First-principles data

DFT (PBEsol) run on BaAgF6 (R-3m) finished: density of states within about 0.2 eV of the Fermi level = 0.640 states/eV per atom
hybrid DFT (HSE06) run on PdNiSn2 (P-3m1), (10-10) surface plane, 6.9 Å thick (remark: doubtful) finished: density of states within about 0.2 eV of the Fermi level = 0.351 states/eV per atom
DFT (PBEsol) run on CoSn2, slab cut parallel to the (100) plane, ~13 Å thick, outermost Sn replaced by Zr finished: density of states within about 0.2 eV of the Fermi level = 0.718 states/eV per atom
DFT (PBEsol) run on BaCuSn (C2/m) finished: density of states within about 0.2 eV of the Fermi level = 0.593 states/eV per atom, shear modulus (Hill average) = 14.22 GPa, Young's modulus (Hill average) = 37.20 GPa, Poisson's ratio (Hill average) = 0.309, longitudinal speed of sound in a polycrystal = 2.868 km/s, transverse speed of sound in a polycrystal = 1.509 km/s